DFT results

NaGdCu6O8 in Pm-3, cubic, element: Cu by harmonic phonons (r²SCAN+U, with PBEsol+U's Born charges) → root-mean-square displacement of Cu along one axis at 0 K by r2SCAN+U 0.0387 Å, root-mean-square displacement of Cu along one axis at 298 K by r2SCAN+U 0.07 Å
CuMnVO4 in Cmcm, orthorhombic, element: Cu by harmonic phonons (r²SCAN+U, with PBEsol+U's Born charges) → root-mean-square displacement of Cu along one axis at 0 K by r2SCAN+U 0.0603 Å, root-mean-square displacement of Cu along one axis at 298 K by r2SCAN+U 0.159 Å